Computed values

formula & space group & case & functional & IP [eV] \\
\hline
Cs$_{4}$TiO$_{4}$ (cesium orthotitanate) & P-1 & (101)-oriented surface & DFT (r2SCAN) & 2.70 \\